First-principles data

| crystal | system | theory | remark | adsorption energy prior to reaction (negative values indicate binding) [eV] | reaction energy after byproduct desorption, relative to the separated reactants [eV] | pre-desorption reaction energy E_rxn (vs. separated reactants) [eV] | gaseous product desorption energy [eV] |
|---|---|---|---|---|---|---|---|
| (101) face of α-cristobalite (SiO2) bearing 4.9 single silanols (≡Si–OH) per square nanometre | reaction O-GaMe2* + N2O → O-GaMe(OMe)* + N2 (oxidant's insertion; following O-H* + GaMe3 → O-GaMe2* + CH4; the grafted Ga is bonded to one O and one OH of the surface), simulation box cross-sectional area: 1.63 nm2 | HSE06-D3(BJ)//r2SCAN+rVV10 | not checked against measurements | -0.26 | -2.91 | -3.05 | 0.13 |